Al1 B1 N2 (space group R3m) (biaxially strained by -0.5% in the (0001) plane) was studied in PBEsol, where its theoretical energy gap equals 3.01 eV. Experiment gives O2 Si1 (amorphous, fused silica) a band gap of 9.0 eV (298 K). Within HSE06@PBE, O2 Si1 (space group I4̄) is found to have a theoretical energy gap of 7.44 eV.